When the Σ3 (111)[11̄0] symmetric tilt CSL boundary in CsCl-type RuAl with Ru substituted by Cl (one solute atom per 0.62 nm²) is calculated with GGA-PBEsol (remark: not checked against measurements), the solute segregation energy to the energetically preferred site from a substitutional site in bulk RuAl (negative if bound) is -1.05 eV. When the gas-phase dissociative electron attachment e⁻ + PdH(acac) → Pd(acac)⁻ + H (acac: acetylacetonato) is calculated with ωB97M-V//ωB97X-D3(BJ) (remark: not checked against measurements), the thermodynamic threshold energy at 0 K is 1.34 eV. We ran r²SCAN on an In atom (bonded to 5 O; to 6 O without the defect; 2.50 Å from the defect) at an O vacancy (charge +2; the missing O was bonded to 2 In and 1 Ga; nearest metals In at 2.4 Å, In at 2.5 Å, Ga at 2.9 Å, Ga at 3.0 Å and Zn at 3.1 Å) in low-density a-InGaZnO₄ model with ρ = 5.53 g·cm⁻³ (remark: not checked against measurements; a learned potential made the glass; without the cell's charged background, about 0.2 eV higher per unit of positive charge; with the core hole its sign may differ) and found that its In 1s BE shift (initial state only) vs. mean In BE of the defect-free film is 0.30 eV and its change in the atom's initial-state In 1s binding energy on introducing the defect is 0.48 eV. When a vacancy of In in zinc-blende InP (F-43m) (net spin 2 μB at charge -1 and 1 μB at charge -2) is calculated with r²SCAN (remark: the same atoms are lower as another defect; the spin is unsure; from an extrapolated curve; such values missed their lab check), the relaxation energy in charge state -1, from the equilibrium geometry of charge state -2 is 0.13 eV and the S_HR in charge state -1, from the geometry of charge state -2 is 12. We ran LC-ωPBE-D3(BJ)/SMD//B3LYP-D4 with no outer waters on the aqueous equilibrium [Cu(H2O)4]⁺ + C3H3N2⁻ ⇌ [Cu(C3H4N2)(OH)] + 3 H2O (ligand, in any protonation state: pyrazole) (remark: the same calculation in ωB97M-V/SMD missed its lab check; the method's mean absolute error on like measurements is 8.8 log units) and found that its log10 of the association constant at 25 °C is 22.4. When the transition state of the gas-phase ligand exchange TiF4 + AlH3 → TiHF3 + AlH2F (singlet path, step 2 of 2) is calculated with ωB97X-D3(BJ), the r_Ti–F (bond cleaved in the reaction) is 2.93 Å, the Mayer bond order of the Ti–F bond broken in the reaction is 0.06, the r_Al–H (bond cleaved in the reaction) is 1.69 Å, the Mayer bond order of the Al–H bond broken in the reaction is 0.52, the r(Ti–H) for the bond made in the reaction is 1.88 Å and the Mayer bond order for the titanium–hydrogen bond established in the course of the reaction is 0.43. When an O atom (bonded to 1 In, 1 Ga and 1 Zn; 3.79 Å from the defect) at interstitial H (charge +1; as a hydroxyl; nearest metals In at 2.5 Å, In at 2.6 Å, Zn at 2.7 Å, In at 2.8 Å and Zn at 2.8 Å) in amorphous In-Ga-Zn oxide (In:Ga:Zn = 1:1:2) is calculated with LAK on r²SCAN geometries (remark: such values missed their lab check; a learned potential made the glass), the ¹⁷O C_Q is 4.83 MHz. We ran PBE0-D3(BJ) on r²SCAN+rVV10 geometries on the reaction Si-O + NH3 → Si-NH2 + H-O of one molecule with one Si-O bond in fluorosilicate glass (SiOF) with 7% F (modelled as Si36F8O68) (mean over 3 typical bonds) (remark: the same calculation in r2SCAN+rVV10 missed its lab check on reaction energies; the glass is a bond-switching model) and found that its ΔE_rxn (vs. free molecule + empty glass, negative = favourable) is 0.79 eV. We ran ωB97X-D3(BJ) on the gas-phase addition MoOCl4 + SiH2Cl2 → Mo(SiH2ClO)Cl5 and found that its reaction entropy ΔS_r (298 K, 1 bar) is -157.6 J/(mol K) and its zero-point energy difference (products minus reactants) is 3.4 kJ/mol. We ran rev-vdW-DF2 on solid Mo(C5H4tBu)2O (molecular crystal, space group C2/c, 2 formula units per primitive cell) and found that its D_calc is 1.457 g cm⁻³ and its unit-cell length along the unique axis is 6.273 Å. We ran optB88-vdW//r²SCAN+rVV10 on trimethylamine adsorbed on amorphous Al₂O₃ with 7.2 OH/nm² (1.11 nm² cell) (remark: not checked against measurements; one patch of a glass that a learned potential made; the slab has a lower form) and found that its ΔE_ads for the molecularly adsorbed state (negative = stable) is -1.47 eV. When a H interstitial (Hᵢ) in tetragonal hafnium silicate (I4₁/amd) is calculated with HSE06, the shortest H–O bond length, q = +1 is 1.00 Å and the shortest H–Si bond length, q = -1 is 1.60 Å. When the reaction O-H* + Ru(tmm)(CO)3 → O-Ru(CO)3(tmm·H)* (Ru(tmm)(CO)3 = tricarbonyl(trimethylenemethane)ruthenium) at a full inhibitor layer of acetic acid (bound by AcOH + OH* → C2H3O2* + H2O; 4.1 per nm²), less one molecule per cell, on amorphous MoO₃ with 4.1 × 10¹⁴ OH/cm² (model of Mo native oxide) (1.46 nm² cell, gas at 10 Pa) is calculated with transition-state theory on r²SCAN+rVV10 (remark: not checked against measurements; a structure isn't fully relaxed; from a constrained structure, not a true saddle; one patch of a glass that a learned potential made; the reference layer relaxed to a lower form; with estimated vibrations), the Arrhenius activation energy referenced to the adsorbed state at 250 °C is 0.95 eV, the log10 of the first-order pre-exponential factor for reaction of the adsorbed species in s⁻¹ at 250 °C is 13.2, the log10 of the rate constant from the adsorbed state in s⁻¹ at 250 °C is 4.1, the decadic logarithm of the reverse reaction rate constant, k in s⁻¹, at 250 °C is 3.2 and the log10 of the forward turnover frequency in s⁻¹ at 250 °C, neglecting the reverse reaction is -4.9. When the reaction Al(C2H5)2(EtCp)* → Al(C2H5)2* + (EtCp)* on Al/Ni-terminated NiAl(110) is calculated with RPBE//rev-vdW-DF2 (remark: a bond is so stretched that an adsorbate may be little more than its pieces; only an estimate, as no saddle converged; the reactant is unbound in this method, so this means little), the activation energy (E_a) relative to the adsorbed reactant state is 0.50 eV. When an In atom (bonded to 5 O; 3.27 Å from the defect) at interstitial H (charge +1; as a hydroxyl; nearest metals In at 2.5 Å, In at 2.6 Å, In at 2.7 Å, In at 2.9 Å and In at 3.0 Å) in a-InZnO (In:Zn = 5:1) is calculated with HSE06 on r²SCAN geometries (remark: such values missed their lab check, which had only other elements; a learned potential made the glass), the ¹¹⁵In NQCC (C_Q) is 383 MHz. We ran RPBE//rev-vdW-DF2 on CH₂CHCHC* → CHCHCHC* + H* on the Si-terminated Mo₃Si(110) surface and found that its activation energy (E_a) relative to the adsorbed reactant state is 0.94 eV. We ran r²SCAN on He trapped at a vacancy of N in cubic titanium nitride (Fm3̄m) (He next to 3 Ti and 3 N) and found that its q_Bader(He) is -0.15 e and its V_Bader(He) is 4.3 Å3. When an Al atom (bonded to 4 Cl; one of 2 alike) of gaseous aluminium trichloride dimer (Al2Cl6) (isolated molecule) is calculated with HSE06 ΔSCF on r²SCAN+rVV10 geometries (remark: its lab check passed, but lacked some of these elements; its calibration, in a metal, may not carry over), the Al 2p3/2 binding energy (referenced to the vacuum level, calibrated to one measured line) is 82.58 eV. We ran DLPNO-CCSD(T)/CBS//B3LYP-D4 plus ωB97M-V/SMD solvation on the aqueous cleavage of the Al-O bond of [Al(OH)(H2O)4-OH2]²⁺ by water (3 further explicit waters, in pure water, water exchange) (remark: this method missed its lab check; continuum solvation is poor at so high a charge; ωB97M-V's barriers on metals are below measured ones) and found that its largest free energy barrier at 25 °C measured from the reactants or any preceding minimum is 29.1 kJ/mol and its common logarithm of the transition-state theory (TST) rate per bond per second in pure water at 25 °C is 7.7. We ran RPBE + Boltzmann transport on trigonal Pt₂Al₃ (P3̄m1) (remark: the same calculation in r2SCAN missed its lab check) and found that its phonon-limited electrical resistivity along a at 295 K is 5.82 uOhm cm, its electron-phonon resistivity at 295 K along [001] is 10.4 uOhm cm and its direction-averaged phonon-limited resistivity at 295 K is 6.81 uOhm cm. We ran ωB97M-V//ωB97X-D3(BJ) on gaseous Bi(SH) (name: (sulfanyl)bismuth) and found that its Bi 6p component of the MO emptied upon vertical ionization is 80 %, its S 3p component of the MO emptied upon vertical ionization is 19 % and its RMS radius of the vertically ionized orbital is 1.9 Å. We ran r²SCAN+rVV10 on the reaction H2O(g) → OH* + H* (dissociative adsorption; OH goes to the Ga atom and H to the N atom) at two bonded surface atoms (bare Ga and bare N) on GaN(112̄0) surface without adsorbates (1.14 nm² cell) and found that its formed O-Ga bond length in the final state (FS) is 1.80 Å and its formed H-N bond length in the final state (FS) is 1.02 Å. We ran transition-state theory on optB88-vdW//r²SCAN+rVV10 on the reaction W(CO)6 → WC6O6* (in which the surface's Si-N bond parts) on a-Si₃N₄ with 4.3 NH₂/nm² and 4.3 NH/nm² (1.16 nm² cell, gas at 10 Pa) (remark: r2SCAN+rVV10 missed its lab check on sticking probabilities; its edge-sharing tetrahedra may be unusually reactive; one patch of a glass that a learned potential made; the product can fall back, so it assumes a further step that takes 1 s; the slab has a lower form) and found that its log10 of the site-normalised net rate (s⁻¹) at 150 °C, parallel reactions not considered is -8.3, its log10 of the site-normalised net rate (s⁻¹) at 250 °C, parallel reactions not considered is -7.0, its log10 of the site-normalised net rate (s⁻¹) at 350 °C, parallel reactions not considered is -6.5 and its log10 of the site-normalised net rate (s⁻¹) at 450 °C, parallel reactions not considered is -7.4. When the second intermediate in the aqueous cleavage of the Si-O bond of Si(OH)3-OH by HF (3 further explicit waters, etchant at 1 mol/L, associative path; at this point: adduct) is calculated with B3LYP-D4/C-PCM, the r(Si–O_leaving) is 1.857 Å, the length of the new Si-F bond is 1.712 Å and the entering group–reaction centre–leaving group bond angle is 179 deg.